{"formula": "trigonal Pt2ZrVS8", "sg": "P3m1, no. 156", "case": "pressurized to 0.5 GPa", "xc": "DFT-LDA", "net spin moment [Bohr magnetons per atom]": 0.09}